Within PBEsol, BeCdTe4Zn2 in P-42m, no. 111 is found to have a mean atomic volume of 28 Å^3/atom.